Relaxed structures from a DFT study of these cases:
- an O vacancy with added 2 H near the interface of amorphous HfO2 on amorphous SiO2
- an O vacancy near the interface of amorphous HfO2 on amorphous SiO2

They can include metastable forms and reference structures, such as a clean host or a free molecule. Learned potentials proposed many of the starting structures, and made any amorphous part.

A periodic cell (H2Hf40O149Si35, charge +2), relaxed in r2SCAN:
226
Lattice="11 0 0 0 11 0 0 0 24.3671" pbc="T T T"
O 7.047 3.714 0.096
Hf 8.058 7.374 0.109
Si 8.009 2.399 0.184
Hf 3.301 10.762 0.23
O 0.794 8.697 0.475
O 1.22 3.289 0.56
O 7.052 1.272 0.943
Hf 4.362 7.612 0.896
O 9.332 2.835 1.071
Hf 10.649 4.657 1.127
O 6.276 8.025 1.234
O 1.615 0.267 1.281
Hf 10.819 10.326 1.254
O 9.074 8.743 1.363
O 8.758 5.866 1.468
Hf 7.289 10.094 1.46
O 3.999 0.878 1.869
O 3.374 9.246 1.92
O 9.085 0.162 1.958
Hf 2.259 2.121 2.043
O 0.707 5.91 2.276
O 4.242 3.373 2.494
O 3.498 6.701 2.487
Hf 5.703 1.952 2.669
O 0.256 1.59 2.948
O 0.253 9.139 2.946
O 5.846 10.778 2.918
O 7.417 3.03 2.97
Hf 9.295 1.915 3.054
O 9.864 4.17 3.218
Hf 7.936 4.989 3.153
Hf 1.711 7.679 3.203
O 7.587 9.147 3.278
O 1.701 3.57 3.407
Hf 9.389 8.294 3.359
Hf 3.745 10.466 3.504
Hf 4.012 5.055 3.646
O 6.001 5.498 3.627
O 2.603 1.038 3.929
O 8.197 0.618 4.317
Hf 0.447 5.035 4.3
O 8.374 6.682 4.301
O 10.962 7.135 4.382
O 2.773 8.777 4.537
O 5.413 1.679 4.623
O 2.242 6.018 4.624
Hf 6.709 10.115 4.805
Hf 1.159 2.031 4.941
O 10.031 2.34 5.151
O 4.715 10.187 5.235
O 9.318 9.125 5.265
O 3.942 3.898 5.353
O 7.669 4.434 5.426
O 6.195 8.2 5.462
O 0.326 0.191 5.591
Hf 6.579 6.233 5.622
O 4.516 6.322 5.582
O 1.309 3.894 5.829
Hf 9.252 0.373 5.995
O 10.226 5.325 5.995
Hf 4.191 8.375 6.147
Hf 9.854 7.329 6.157
Hf 4.48 2.171 6.296
Hf 9.125 3.652 6.507
O 2.467 1.623 6.604
Hf 2.802 5.172 6.577
O 7.342 10.665 6.666
O 8.094 6.788 7.034
O 8.426 1.855 7.098
O 0.475 8.072 7.109
Hf 0.861 10.117 7.129
O 2.781 9.624 7.421
O 4.915 0.554 7.571
O 5.963 2.869 7.571
O 3.306 6.978 7.574
O 9.866 10.345 7.699
O 3.447 3.695 7.962
O 1.264 5.579 8.018
O 5.13 8.786 7.959
Hf 6.849 0.981 8.124
O 0.068 3.048 8.05
O 5.853 5.726 8.073
O 8.878 4.278 8.429
Hf 1.875 2.246 8.47
O 0.959 0.442 8.627
Hf 1.707 7.49 8.738
Hf 7.821 6.001 8.887
Hf 4.028 10.317 8.949
Hf 5.176 3.982 9.174
Hf 10.871 4.648 9.224
Hf 4.911 7.325 9.341
O 9.78 6.483 9.405
O 3.341 1.284 9.535
O 8.434 1.166 9.589
O 0.467 8.969 9.615
O 6.222 10.444 9.626
O 6.951 7.582 9.747
O 3.238 8.447 9.746
Hf 10.139 10.859 9.658
O 5.903 2.227 10.119
O 3.958 5.627 10.064
O 6.93 4.594 10.165
O 1.449 3.613 10.314
H 6.362 10.993 10.427
O 1.17 6.353 10.484
Hf 8.017 2.891 10.592
O 9.169 9.37 10.651
O 9.843 3.755 10.907
Hf 10.461 7.739 10.89
O 10.896 1.006 11.024
H 3.962 3.593 11.006
O 4.003 10.572 11.241
Hf 7.299 8.905 11.268
Hf 4.178 1.638 11.398
O 5.213 8.278 11.36
Hf 2.523 5.149 11.463
Hf 0.286 2.668 11.909
O 8.683 7.149 11.896
O 7.157 10.759 12.012
Si 4.244 9.285 12.214
O 2.409 1.986 12.337
O 7.898 2.253 12.406
O 0.322 7.687 12.624
O 5.427 1.548 12.886
O 2.928 8.688 12.95
Si 6.965 1.045 12.992
O 1.016 4.408 12.994
O 3.455 5.877 13.033
O 7.214 8.337 13.312
Si 8.364 7.173 13.492
O 5.138 9.763 13.513
O 0.347 1.884 13.745
Si 1.89 1.461 13.838
O 2.103 10.891 13.927
O 7.743 5.852 14.141
O 9.666 4.173 14.25
Si 0.095 7.587 14.208
Si 2.362 9.37 14.331
Si 4.266 5.999 14.425
O 9.497 7.819 14.429
Si 5.993 8.712 14.386
O 7.395 0.721 14.508
Si 0.257 4.584 14.476
O 5.279 7.286 14.476
O 5.052 4.59 14.612
O 0.462 6.15 14.798
O 2.808 2.224 14.894
O 1 8.72 14.886
Si 8.412 4.737 15.144
O 3.431 9.272 15.543
O 6.858 9.38 15.568
O 7.221 3.779 15.708
O 0.708 3.838 15.82
O 3.412 6.224 15.796
Si 7.592 10.85 15.839
Si 5.605 3.894 15.981
O 4.941 2.444 16.296
O 9.154 10.915 16.276
Si 3.386 2 16.391
O 9.126 5.431 16.405
O 3.044 0.492 16.825
O 0.279 1.425 16.869
Si 3.353 9.933 17.028
O 6.809 0.394 17.135
Si 0.884 2.93 17.143
O 5.103 4.832 17.225
Si 4.185 6.186 17.238
O 2.488 2.899 17.396
O 5.261 7.385 17.447
Si 9.97 0.665 17.477
O 4.748 9.903 17.755
O 2.365 9.048 17.938
Si 8.907 5.742 17.973
O 7.585 6.591 18.137
Si 6.147 10.434 18.247
O 9.128 1.832 18.256
O 3.087 6.455 18.395
O 0.143 3.493 18.471
O 10.165 6.589 18.499
O 6.999 9.085 18.546
Si 6.423 7.568 18.57
O 10.323 10.566 18.61
O 8.692 4.371 18.789
Si 2.586 7.875 19.049
Si 9.673 3.131 19.075
O 5.941 0.277 19.584
O 1.188 7.634 19.746
Si 10.65 7.247 19.883
O 5.907 7.151 20.052
Si 9.865 10.206 20.124
O 3.631 8.391 20.194
O 9.836 8.6 20.265
O 8.403 10.787 20.49
Si 7.005 0.549 20.746
O 9.682 2.893 20.69
O 7.203 2.137 20.824
O 10.47 6.16 21.081
Si 4.727 7.58 21.076
O 10.932 10.904 21.134
Si 8.37 2.887 21.644
O 3.96 6.301 21.704
O 7.837 4.359 22.034
O 6.323 0.04 22.113
O 5.411 8.532 22.226
Si 0.456 0.349 22.582
O 1.021 1.885 22.574
Si 10.693 6.586 22.628
O 1.073 7.502 22.557
O 5.215 4.234 22.676
O 2.613 4.131 22.777
Si 3.895 5.162 22.868
O 1.757 10.298 22.926
Si 6.126 9.748 23.024
O 8.556 2.069 23.053
O 9.459 7.459 23.138
Si 6.697 4.647 23.158
Si 1.986 2.821 23.499
Si 1.624 8.677 23.481
O 6.769 6.184 23.571
O 10.821 5.352 23.682
O 10.453 0.045 23.785
O 3.207 8.633 23.85
O 7.512 9.353 23.78
O 3.095 1.808 24.131
O 3.945 5.941 24.282
O 5.266 10.231 24.341

A periodic cell (H2Hf40O149Si35, charge +3, net moment 1 μB), relaxed in r2SCAN:
226
Lattice="11 0 0 0 11 0 0 0 24.3671" pbc="T T T"
Hf 7.979 7.366 0.045
Si 7.955 2.358 0.145
O 6.971 3.663 0.084
Hf 3.204 10.725 0.234
O 0.708 8.625 0.456
O 1.125 3.279 0.558
O 7.009 1.226 0.921
Hf 4.283 7.572 0.893
O 9.271 2.806 1.034
Hf 10.569 4.662 1.097
O 6.197 8.028 1.22
Hf 10.735 10.242 1.21
O 1.501 0.238 1.313
O 8.675 5.802 1.341
O 8.991 8.687 1.376
Hf 7.243 10.065 1.47
O 3.916 0.836 1.855
O 3.3 9.215 1.925
O 9.063 0.148 1.978
Hf 2.203 2.121 2.016
O 0.584 5.928 2.304
O 4.18 3.31 2.412
O 3.397 6.667 2.489
Hf 5.652 1.903 2.579
O 7.358 2.978 2.926
O 0.178 9.09 2.949
O 5.782 10.753 2.896
O 0.224 1.73 2.988
Hf 9.237 1.917 3.05
Hf 7.814 4.955 2.988
O 9.763 4.18 3.188
Hf 1.643 7.653 3.223
O 7.557 9.187 3.314
O 1.768 3.658 3.39
Hf 9.32 8.269 3.404
O 5.873 5.431 3.519
Hf 3.676 10.453 3.493
Hf 3.848 4.953 3.58
O 2.564 1.055 3.924
O 8.23 6.621 4.147
Hf 0.335 5.034 4.311
O 8.177 0.631 4.351
O 10.873 7.113 4.464
O 5.439 1.637 4.564
O 2.15 6.009 4.642
O 2.702 8.783 4.553
Hf 6.658 10.167 4.821
Hf 1.105 2.065 4.903
O 9.923 2.417 5.202
O 4.645 10.213 5.242
O 3.904 3.862 5.345
O 9.229 9.033 5.338
O 7.477 4.392 5.395
Hf 6.511 6.245 5.443
O 6.134 8.233 5.419
O 0.226 0.261 5.509
O 4.453 6.332 5.567
O 1.244 3.874 5.838
O 10.1 5.286 5.99
Hf 9.177 0.457 6.074
Hf 4.158 8.378 6.13
Hf 4.507 2.114 6.206
Hf 9.82 7.322 6.263
Hf 8.923 3.702 6.486
O 2.46 1.557 6.557
Hf 2.772 5.179 6.555
O 7.311 10.706 6.694
O 7.976 6.691 6.969
Hf 0.898 10.224 7.014
O 0.433 8.22 7.082
O 8.42 1.885 7.273
O 2.745 9.526 7.424
O 5.93 2.832 7.517
O 4.881 0.552 7.577
O 3.357 6.896 7.679
O 9.934 10.438 7.722
O 1.186 5.705 7.861
O 5.106 8.775 7.934
O 3.406 3.756 7.993
O 5.769 5.718 8.197
Hf 6.795 0.958 8.261
O 0.23 3.061 8.316
Hf 1.989 2.208 8.403
O 8.911 4.291 8.49
O 1.079 0.394 8.614
Hf 1.682 7.63 8.626
Hf 7.784 6.019 8.882
Hf 4.051 10.32 8.972
Hf 5.19 3.881 9.146
O 9.782 6.665 9.144
Hf 10.961 4.763 9.228
Hf 4.861 7.309 9.267
O 3.401 1.338 9.548
O 6.152 10.429 9.62
O 6.937 7.639 9.685
O 3.196 8.466 9.735
O 0.443 9.038 9.716
Hf 10.287 10.823 9.69
O 8.471 1.078 9.771
O 6.048 2.196 10.04
O 6.916 4.607 10.169
O 1.069 6.493 10.265
Hf 8.138 3.015 10.508
O 4.008 5.614 10.488
O 1.485 4.003 10.647
O 9.098 9.328 10.668
Hf 10.384 7.678 10.813
O 9.917 3.865 10.928
Hf 7.071 9.215 10.916
O 0.01 1.12 10.965
H 7.952 0.479 11.222
O 5.154 8.282 11.245
O 3.997 10.626 11.215
H 4.565 5.63 11.286
Hf 4.248 1.704 11.388
O 8.847 6.631 11.662
Hf 0.364 2.761 11.915
Hf 1.996 5.615 11.914
O 7.495 0.051 12.015
Si 4.24 9.306 12.129
O 2.514 2.104 12.367
O 7.974 2.519 12.393
O 0.576 7.09 12.548
O 5.528 1.652 12.877
O 7.268 8.2 12.902
O 2.931 8.718 12.856
Si 7.091 1.331 13.047
Si 8.362 6.977 13.143
O 3.435 5.995 13.214
O 0.943 4.458 13.27
O 5.301 9.749 13.317
O 0.405 1.93 13.74
Si 1.949 1.516 13.834
O 2.155 10.938 13.83
O 7.708 5.789 13.993
O 9.534 7.731 13.972
Si 0.113 7.436 14.102
Si 6.223 8.678 14.125
Si 2.303 9.404 14.211
O 7.521 0.902 14.521
Si 4.355 6.091 14.543
O 5.412 7.344 14.452
O 9.649 4.212 14.602
O 0.871 8.765 14.55
O 5.071 4.643 14.698
Si 0.222 4.596 14.779
O 2.83 2.201 14.965
O 0.415 6.191 15.057
Si 8.309 4.891 15.227
O 7.177 9.385 15.203
O 3.292 9.205 15.449
Si 7.787 10.839 15.706
O 7.218 3.841 15.794
O 3.584 6.355 15.945
Si 5.607 3.866 16.036
O 0.768 3.841 16.068
O 9.345 10.897 16.142
O 5.045 2.361 16.232
Si 3.5 1.922 16.415
O 8.735 5.9 16.412
O 3.258 0.403 16.84
O 0.45 1.321 16.904
Si 3.468 9.824 16.938
O 6.983 0.201 17.043
Si 1.035 2.807 17.296
O 5.017 4.655 17.332
Si 10.099 0.569 17.43
Si 4.332 6.132 17.384
O 4.972 9.607 17.391
O 2.641 2.785 17.48
O 5.616 7.091 17.572
Si 8.978 5.773 18.009
O 2.513 9.051 17.97
Si 6.254 10.231 18.099
O 9.236 1.707 18.217
O 8.926 4.229 18.421
O 10.344 6.523 18.411
O 3.264 6.508 18.53
O 10.361 10.431 18.549
O 7.135 8.949 18.554
O 0.326 3.248 18.679
Si 6.591 7.442 18.812
O 7.826 6.456 18.859
Si 9.756 3.011 19.038
Si 2.661 7.912 19.121
O 5.915 0.11 19.397
O 1.232 7.651 19.738
Si 10.707 7.205 19.832
Si 9.846 10.13 20.062
O 5.877 7.207 20.236
O 9.84 8.525 20.218
O 3.618 8.463 20.322
O 8.374 10.717 20.386
Si 6.936 0.419 20.605
O 9.542 2.88 20.643
O 7.094 2.012 20.736
O 10.482 6.112 21.022
O 10.87 10.863 21.099
Si 4.652 7.576 21.205
Si 8.22 2.807 21.573
O 3.847 6.277 21.735
O 7.666 4.271 21.969
O 6.232 10.882 21.951
O 5.315 8.43 22.433
O 1.001 7.492 22.518
Si 0.364 0.307 22.558
O 0.914 1.849 22.574
Si 10.635 6.556 22.574
O 5.097 4.19 22.704
O 2.502 4.099 22.773
Si 3.783 5.124 22.885
O 1.674 10.27 22.931
O 8.442 2.015 22.999
Si 6.048 9.74 23.038
Si 6.593 4.593 23.144
O 9.373 7.412 23.067
Si 1.872 2.793 23.494
Si 1.547 8.644 23.466
O 6.697 6.127 23.567
O 10.775 5.344 23.653
O 7.448 9.377 23.792
O 10.356 10.98 23.753
O 3.12 8.608 23.869
O 2.975 1.786 24.156
O 3.842 5.896 24.305
O 5.181 10.309 24.305

A periodic cell (H2Hf40O149Si35, charge +3, net moment 1 μB), relaxed in r2SCAN:
226
Lattice="11 0 0 0 11 0 0 0 24.3671" pbc="T T T"
Si 7.957 2.321 0.191
O 7.033 3.704 0.212
Hf 3.232 10.68 0.268
O 0.711 8.592 0.445
O 1.163 3.235 0.54
O 6.999 1.202 0.946
Hf 4.321 7.549 0.885
Hf 10.636 4.636 1.048
O 9.284 2.768 1.051
O 8.783 5.754 1.123
O 6.235 8.027 1.224
Hf 10.747 10.197 1.244
O 1.52 0.184 1.351
O 9.002 8.635 1.392
Hf 7.251 10.021 1.502
O 3.943 0.784 1.892
O 3.373 9.197 1.93
O 9.065 0.111 2.001
Hf 2.224 2.08 2.027
O 0.544 5.944 2.294
O 4.162 3.238 2.39
O 3.393 6.635 2.45
Hf 7.785 4.866 2.629
Hf 5.648 1.857 2.656
O 0.227 1.704 2.993
O 7.375 2.903 2.976
O 0.17 9.021 2.966
O 5.835 10.726 2.962
Hf 9.241 1.866 3.082
O 9.72 4.163 3.118
Hf 1.661 7.606 3.227
O 1.758 3.655 3.325
O 7.6 9.141 3.336
O 5.874 5.299 3.361
Hf 3.81 4.901 3.528
Hf 9.335 8.175 3.456
Hf 3.726 10.417 3.533
O 8.178 6.448 3.871
O 2.584 1.024 3.98
Hf 0.26 5.019 4.276
O 8.221 0.558 4.425
O 2.777 8.725 4.513
O 5.369 1.628 4.629
O 2.127 5.978 4.578
O 10.883 7.084 4.553
Hf 1.077 2.046 4.897
Hf 6.737 10.059 4.896
O 9.881 2.377 5.214
Hf 6.564 6.138 5.231
O 3.791 3.798 5.276
O 4.714 10.128 5.272
O 0.218 0.199 5.447
O 6.179 8.136 5.411
O 9.149 8.861 5.414
O 4.48 6.222 5.461
O 7.253 4.282 5.602
O 1.163 3.879 5.764
O 9.972 5.23 5.906
Hf 9.221 0.452 6.145
Hf 4.214 8.244 6.072
Hf 4.385 2.125 6.247
Hf 9.909 7.263 6.417
Hf 8.837 3.669 6.474
Hf 2.711 5.138 6.489
O 2.29 1.493 6.643
O 7.413 10.609 6.784
O 7.952 6.622 6.883
Hf 1.202 10.487 7.01
O 0.368 8.531 7.11
O 8.361 1.866 7.316
O 2.79 9.306 7.273
O 4.77 0.534 7.625
O 5.803 2.773 7.567
O 0.973 5.887 7.605
O 3.324 6.79 7.653
O 3.29 3.735 7.883
O 5.084 8.692 7.933
O 10.393 10.95 7.883
O 0.312 3.099 8.224
Hf 6.722 0.933 8.277
O 5.671 5.64 8.279
O 8.911 4.276 8.476
Hf 1.641 7.697 8.479
Hf 2.014 2.23 8.694
O 2.065 0.184 8.787
Hf 7.675 5.976 8.786
Hf 3.962 10.208 8.907
O 9.721 6.726 8.98
Hf 10.942 4.794 9.098
Hf 5.103 3.758 9.258
Hf 4.809 7.24 9.265
O 6.155 10.398 9.579
O 6.903 7.583 9.678
O 3.129 8.403 9.701
O 8.6 1.007 9.832
O 3.707 2.204 9.788
O 0.445 9.069 9.762
Hf 10.333 10.838 9.823
O 6.267 2.132 10.009
O 1.03 6.461 10.124
O 6.909 4.567 10.156
Hf 8.171 3.017 10.41
O 0.429 1.323 10.537
O 1.523 4.007 10.546
O 3.941 5.559 10.544
Hf 10.344 7.644 10.704
O 9.09 9.318 10.652
O 9.969 3.933 10.829
Hf 7.053 9.201 10.856
H 7.957 0.467 11.141
O 3.97 10.736 11.123
O 5.103 8.349 11.181
H 4.537 5.507 11.312
Hf 4.324 1.782 11.642
O 8.827 6.633 11.619
Hf 0.362 2.839 11.821
Hf 1.994 5.649 11.819
O 7.503 0.056 11.962
Si 4.212 9.4 12.051
O 8.206 2.487 12.315
O 2.53 2.178 12.433
O 0.555 7.101 12.444
O 7.227 8.213 12.85
O 2.917 8.798 12.791
Si 7.282 1.356 13.016
O 5.733 1.77 12.998
Si 8.332 6.999 13.091
O 0.924 4.452 13.188
O 3.334 6.077 13.209
O 5.279 9.817 13.248
O 0.305 1.882 13.584
Si 1.854 1.535 13.817
O 2.101 10.967 13.784
O 9.518 7.753 13.903
O 7.668 5.834 13.965
Si 0.096 7.448 14.001
Si 6.188 8.73 14.062
Si 2.28 9.435 14.162
O 5.348 7.415 14.405
O 7.77 0.898 14.463
O 9.611 4.235 14.494
Si 4.291 6.161 14.512
O 0.857 8.767 14.469
O 5.003 4.705 14.638
Si 0.181 4.614 14.697
O 2.669 2.207 14.999
O 0.397 6.203 14.958
O 7.164 9.421 15.135
Si 8.273 4.889 15.159
O 3.248 9.27 15.42
O 7.162 3.837 15.687
Si 7.852 10.832 15.666
O 3.549 6.41 15.932
O 0.685 3.855 16.005
Si 5.553 3.902 15.956
O 4.948 2.413 16.163
O 9.382 10.805 16.197
Si 3.417 1.963 16.418
O 8.731 5.833 16.381
O 3.206 0.447 16.873
O 0.411 1.354 16.892
Si 3.466 9.869 16.914
O 7.001 0.266 16.955
Si 0.966 2.857 17.264
O 5.026 4.706 17.27
O 4.997 9.695 17.285
Si 4.314 6.168 17.358
Si 10.103 0.557 17.458
O 2.573 2.854 17.473
O 5.567 7.165 17.55
Si 8.934 5.743 17.986
O 2.582 9.057 17.975
Si 6.274 10.3 18.017
O 9.208 1.688 18.223
O 10.312 6.471 18.388
O 8.817 4.216 18.46
O 3.257 6.498 18.53
O 7.145 9.006 18.464
O 0.245 3.304 18.637
O 10.416 10.456 18.596
O 7.79 6.497 18.782
Si 6.581 7.513 18.758
Si 9.694 3.01 19.041
Si 2.665 7.907 19.12
O 5.945 0.159 19.331
O 1.2 7.68 19.661
Si 10.692 7.188 19.789
Si 9.849 10.108 20.08
O 5.904 7.308 20.204
O 9.807 8.496 20.18
O 3.582 8.416 20.37
O 8.378 10.716 20.378
Si 6.933 0.412 20.581
O 9.517 2.863 20.653
O 7.076 2.004 20.77
O 10.532 6.091 20.984
Si 4.676 7.556 21.209
O 10.86 10.799 21.152
Si 8.207 2.79 21.606
O 3.951 6.196 21.71
O 6.202 10.821 21.891
O 7.694 4.258 22.047
Si 10.709 6.526 22.535
O 1.059 7.484 22.482
O 5.326 8.388 22.463
Si 0.384 0.274 22.59
O 0.949 1.811 22.567
O 2.564 4.038 22.758
O 5.151 4.129 22.794
Si 3.832 5.075 22.89
O 8.398 1.991 23.032
O 9.438 7.382 23.014
Si 6.061 9.721 23.028
O 1.697 10.246 22.95
Si 6.629 4.592 23.226
Si 1.919 2.743 23.487
Si 1.57 8.621 23.468
O 10.888 5.316 23.602
O 6.699 6.133 23.615
O 7.477 9.387 23.77
O 10.383 10.976 23.798
O 3.139 8.581 23.886
O 3.002 1.731 24.172
O 3.849 5.877 24.291
Hf 8.047 7.399 24.347
O 5.206 10.295 24.297

A periodic cell (H2Hf40O149Si35, charge +2), relaxed in r2SCAN:
226
Lattice="11 0 0 0 11 0 0 0 24.3671" pbc="T T T"
Hf 8.047 7.421 -0.002
Si 7.95 2.332 0.201
O 7.032 3.719 0.2
Hf 3.242 10.697 0.297
O 1.16 3.249 0.547
O 0.723 8.608 0.473
Hf 4.315 7.559 0.915
O 6.997 1.215 0.956
O 9.274 2.78 1.063
Hf 10.626 4.642 1.062
O 8.771 5.762 1.121
O 6.23 8.039 1.23
Hf 10.745 10.213 1.27
O 1.514 0.202 1.358
O 8.995 8.65 1.413
Hf 7.246 10.047 1.526
O 3.942 0.802 1.917
O 3.399 9.229 1.938
O 9.057 0.123 2.016
Hf 2.217 2.095 2.052
O 0.519 5.959 2.299
O 4.144 3.252 2.418
O 3.364 6.656 2.458
Hf 7.768 4.881 2.631
Hf 5.626 1.878 2.729
O 0.206 1.715 3.006
O 7.36 2.918 2.989
O 0.154 9.043 2.99
O 5.833 10.756 2.997
Hf 9.225 1.88 3.103
O 9.702 4.173 3.12
O 1.734 3.675 3.323
O 5.859 5.319 3.344
Hf 1.636 7.619 3.257
O 7.584 9.158 3.355
Hf 3.794 4.925 3.549
Hf 9.32 8.194 3.493
Hf 3.715 10.433 3.566
O 8.164 6.461 3.864
O 2.545 1.027 3.976
Hf 0.236 5.032 4.281
O 8.205 0.569 4.443
O 2.764 8.742 4.514
O 2.105 5.993 4.579
O 10.87 7.098 4.572
O 5.312 1.67 4.688
Hf 1.057 2.055 4.921
Hf 6.726 10.065 4.935
O 9.85 2.397 5.226
Hf 6.55 6.15 5.234
O 3.758 3.823 5.279
O 4.709 10.13 5.289
O 4.473 6.233 5.436
O 6.176 8.144 5.437
O 9.122 8.858 5.444
O 0.187 0.225 5.471
O 7.214 4.284 5.592
O 1.133 3.896 5.756
O 9.934 5.238 5.895
Hf 4.209 8.246 6.105
Hf 9.192 0.482 6.176
Hf 4.353 2.199 6.348
Hf 8.797 3.69 6.482
Hf 2.674 5.151 6.496
Hf 9.902 7.257 6.46
O 2.264 1.508 6.656
O 7.388 10.644 6.816
O 7.932 6.622 6.872
Hf 1.192 10.527 7.034
O 0.352 8.569 7.108
O 8.323 1.896 7.333
O 2.776 9.344 7.265
O 4.764 0.553 7.633
O 0.913 5.92 7.554
O 3.276 6.832 7.59
O 5.768 2.831 7.669
O 3.243 3.74 7.869
O 10.364 10.973 7.902
O 5.047 8.684 7.957
O 0.271 3.119 8.166
Hf 6.683 0.993 8.319
O 5.652 5.668 8.265
O 8.878 4.304 8.476
Hf 1.619 7.711 8.456
O 2.061 0.204 8.803
Hf 1.953 2.252 8.771
Hf 7.638 6.001 8.783
O 9.7 6.766 8.93
Hf 3.96 10.199 8.906
Hf 10.897 4.795 9.064
Hf 4.742 7.197 9.345
Hf 5.009 3.893 9.382
O 6.14 10.425 9.589
O 6.878 7.589 9.696
O 3.086 8.421 9.702
O 3.698 2.224 9.77
O 0.425 9.091 9.759
Hf 10.304 10.85 9.834
O 8.566 1.051 9.851
O 6.196 2.152 10.12
O 0.99 6.441 10.062
O 6.889 4.598 10.159
O 3.773 5.609 10.28
O 1.518 3.945 10.45
O 0.422 1.349 10.493
Hf 8.123 3.044 10.462
Hf 10.354 7.642 10.695
O 9.073 9.321 10.651
O 9.952 3.921 10.819
Hf 7.04 9.206 10.848
O 3.965 10.736 11.147
H 7.946 0.484 11.154
O 5.089 8.361 11.186
H 4.708 3.686 11.384
Hf 4.381 1.784 11.599
Hf 2.184 5.631 11.624
O 8.83 6.602 11.574
Hf 0.368 2.862 11.811
O 7.512 0.056 11.977
Si 4.221 9.411 12.071
O 2.546 2.117 12.379
O 8.151 2.509 12.361
O 0.63 7.109 12.363
O 7.255 8.205 12.836
O 2.938 8.801 12.812
Si 7.264 1.337 13.045
O 5.704 1.697 13.049
O 0.987 4.427 13.117
Si 8.364 6.988 13.05
O 3.342 6.085 13.166
O 5.309 9.806 13.257
O 0.321 1.864 13.551
Si 1.876 1.524 13.775
O 9.579 7.743 13.813
O 2.102 10.955 13.827
Si 0.162 7.421 13.911
O 7.71 5.843 13.959
Si 6.215 8.706 14.052
Si 2.296 9.421 14.179
O 9.65 4.222 14.419
O 5.373 7.395 14.389
O 7.792 0.875 14.479
Si 4.302 6.145 14.452
O 0.884 8.732 14.467
Si 0.233 4.596 14.608
O 5.025 4.695 14.6
O 0.431 6.181 14.885
O 2.691 2.221 14.95
Si 8.326 4.868 15.119
O 7.182 9.391 15.143
O 3.272 9.26 15.436
O 7.193 3.835 15.652
Si 7.858 10.806 15.675
O 0.692 3.847 15.948
Si 5.581 3.91 15.919
O 3.561 6.394 15.881
O 4.963 2.426 16.147
O 9.382 10.783 16.226
Si 3.426 1.979 16.373
O 8.81 5.778 16.36
O 3.207 0.464 16.839
O 0.41 1.359 16.875
Si 3.456 9.886 16.919
O 6.993 0.251 16.953
Si 0.969 2.868 17.217
O 5.063 4.727 17.233
Si 4.323 6.178 17.306
O 2.576 2.867 17.429
O 4.969 9.716 17.353
Si 10.115 0.56 17.462
O 5.559 7.194 17.52
Si 8.956 5.733 17.969
O 2.548 9.079 17.969
Si 6.271 10.313 18.04
O 9.219 1.693 18.229
O 10.323 6.465 18.404
O 8.814 4.222 18.492
O 3.257 6.508 18.475
O 7.133 9.014 18.489
O 0.251 3.323 18.595
O 10.45 10.477 18.612
O 7.792 6.51 18.708
Si 6.573 7.511 18.735
Si 9.712 3.017 19.04
Si 2.671 7.908 19.091
O 5.972 0.192 19.347
O 1.223 7.659 19.671
Si 10.708 7.187 19.799
Si 9.877 10.12 20.091
O 5.909 7.261 20.183
O 9.833 8.507 20.179
O 3.61 8.416 20.325
O 8.404 10.726 20.383
Si 6.967 0.436 20.592
O 9.558 2.869 20.658
O 7.119 2.029 20.765
O 10.535 6.106 21.005
Si 4.69 7.563 21.189
O 10.882 10.805 21.17
Si 8.245 2.809 21.613
O 3.945 6.224 21.721
O 6.239 10.862 21.907
O 7.727 4.277 22.045
O 5.343 8.428 22.415
O 1.06 7.504 22.503
Si 0.398 0.282 22.612
O 0.962 1.82 22.582
Si 10.71 6.546 22.556
O 2.58 4.05 22.774
O 5.171 4.157 22.766
Si 3.847 5.093 22.896
O 8.414 2.009 23.04
O 9.442 7.409 23.03
Si 6.07 9.745 23.027
O 1.71 10.256 22.972
Si 6.649 4.613 23.214
Si 1.929 2.756 23.507
Si 1.58 8.634 23.494
O 10.886 5.331 23.616
O 6.715 6.156 23.596
O 7.476 9.402 23.783
O 10.388 10.981 23.811
O 3.15 8.584 23.901
O 3.012 1.748 24.191
O 3.877 5.883 24.302
O 5.204 10.316 24.286
